Calculated properties

Y$_{2}$Ge$_{2}$O$_{7}$ (yttrium pyrogermanate) in #2 by DFT-r2SCAN => electron density of states mass 0.48 m_e, effective density of conduction states at 300 K 8.4e+18 per cm³, distance to the next conduction band 1.16 eV, hole mass 11 m_e, hole density of states mass 9.1 m_e, effective density of valence states at 300 K 6.8e+20 per cm³
TlSr$_{2}$RuO$_{6}$ in #12 by DFT-r2SCAN => electron density of states mass 0.54 m_e, effective density of conduction states at 300 K 9.9e+18 per cm³, distance to the next conduction band of its spin 0.52 eV, hole mass 2.5 m_e, hole density of states mass 2.4 m_e, effective density of valence states at 300 K 9.1e+19 per cm³
Sr8Sb4OF2 in I4/mmm by r2SCAN+rVV10 => electron density of states mass 0.35 m_e, effective density of conduction states at 300 K 5.2e+18 per cm³, distance to the next conduction band 0.01 eV, hole mass 0.50 m_e, hole density of states mass 1.4 m_e, effective density of valence states at 300 K 4.2e+19 per cm³
La$_{2}$CuZrO$_{6}$ in #11 by DFT-r2SCAN => electron density of states mass 2.4 m_e, effective density of conduction states at 300 K 9.1e+19 per cm³, distance to the next conduction band of its spin 0.87 eV, hole mass 1.8 m_e, hole density of states mass 2.5 m_e, effective density of valence states at 300 K 9.9e+19 per cm³